First-principles data

| Crystal | Space group | System | Functional | Remark | Result |
|---|---|---|---|---|---|
| Co2Cu3Pt2 | C2/m | (001)-oriented surface, 11.9 Å thick film | HISS | - | mean density of states in a window of roughly ±0.2 eV centred on E_F 0.276 states/eV per atom; degree of spin polarisation around E_F -16.26 %; maximum local spin moment 2.506 Bohr magnetons |
| LaMgZn | P-62m | (10-10)-oriented surface, 19.1 Å thick film | v2-sregTM | - | mean density of states in a window of roughly ±0.2 eV centred on E_F 0.992 states/eV per atom |
| HfAu2Al | P63/mmc | (10-10) surface, 3.8 Å film | WC | - | mean density of states in a window of roughly ±0.2 eV centred on E_F 1.120 states/eV per atom |
| AgIn5Mg4 | - | (110) slab, ~9 Å thick | r2SCAN meta-GGA | doubtful | mean density of states in a window of roughly ±0.2 eV centred on E_F 0.454 states/eV per atom |
| In2Mg | Cm | (010)-oriented surface, 10.0 Å thick film | HSE06 hybrid DFT | doubtful | mean density of states in a window of roughly ±0.2 eV centred on E_F 0.343 states/eV per atom |
| Mg3SnZn2 | P4/mmm | (110)-oriented surface, 9.4 Å thick film | r2SCAN meta-GGA | - | mean density of states in a window of roughly ±0.2 eV centred on E_F 0.332 states/eV per atom |
| Mg2CoSn | P63/mmc | - | r2SCAN meta-GGA | - | mean density of states in a window of roughly ±0.2 eV centred on E_F 0.551 states/eV per atom |
| CPZr3 | Cmcm | (100)-oriented surface, 5.2 Å thick film | vdW-DF3-opt2 | - | mean density of states in a window of roughly ±0.2 eV centred on E_F 0.821 states/eV per atom |